PW91 gives Ti replacing Ta (Ti(Ta)) in TaTe4 (space group C2/c, monoclinic) (1 in every 6 substituted) (remark: doubtful: it includes the strain energy of another functional's geometry) a substitution energy of -1.00 eV. LDA gives S replacing As (S(As)) in chalcopyrite ZnGeAs2 (1 in every 16 substituted) (remark: doubtful: it includes the strain energy of another functional's geometry) a substitution energy of -0.06 eV. SevenNet-0 (machine-learned potential) predicts that Sn replacing In (Sn(In)) in InAlO3 (space group R32, rhombohedral) (1 in every 8 substituted) has a substitution energy of 0.43 eV. PBE gives K substituting for Rb in cubic RbCdF3 (space group Pm-3m) (1 in 8) (remark: doubtful) a substitution energy of 0.09 eV.